First-principles data

| compound | symmetry | system | method | remark | volume [Å³/atom] |
|---|---|---|---|---|---|
| ErFe2Si2 | I4/mmm | - | r2SCAN | doubtful: the cell isn't fully relaxed | 14.8 |
| BaSb | P-6m2 | - | PET-OMAD-S (machine-learned potential) | - | 41.4 |
| TaNb5N6 | P-6m2 | - | MACE-MPA-0 (machine-learned potential) | - | 10.9 |
| InAl2P2Sb | I-4m2 | - | r2SCAN | - | 25.0 |
| In3AlP3Sb | Pmm2 | ε_biax = +2% in the (100) plane | HSE06 | - | 27.1 |
| LiO8 | Cm | - | rev-vdW-DF2 | - | 10.6 |
| Li5AgCu4 | Cmmm | - | r2SCAN | - | 13.7 |
| BaSr2PbSb2O | I4mm | - | SevenNet-0 (machine-learned potential) | - | 31.7 |
| Cd3ZnS2Se2 | R3m | - | Stillinger-Weber (force field) | - | 25.0 |
| Hg2ZnSeTe2 | I-4m2 | - | LDA | - | 29.7 |
| VMoP2 | P-3m1 | - | MACE-MPA-0 (machine-learned potential) | - | 13.7 |
| NbV3Fe4Sb4 | P-43m | - | PBEsol | - | 16.0 |